Simulation summary

* Gd3InO6 (space group R-3): r2SCAN+rVV10 G 55 GPa, modulus of elasticity in tension 146 GPa
* ZnIn2SnP4 (space group I-4): r2SCAN+rVV10 G 38 GPa, modulus of elasticity in tension 98 GPa
* SrGe3 (space group P63/mmc): r²SCAN G 16 GPa, modulus of elasticity in tension 41 GPa
* Zr26AuP27 (space group Fm-3m): r²SCAN G 78 GPa, modulus of elasticity in tension 197 GPa
* D03 Ta3W (space group Fm-3m): r2SCAN+rVV10 G 77 GPa, modulus of elasticity in tension 209 GPa
* Mg8Se7S (space group F-43m): r²SCAN G 18 GPa, modulus of elasticity in tension 49 GPa
* Hf7ZrO16 (space group P1): r2SCAN+rVV10 G 120 GPa, modulus of elasticity in tension 306 GPa
* NiAs-type AlP (space group P63/mmc): r²SCAN G 57 GPa, modulus of elasticity in tension 146 GPa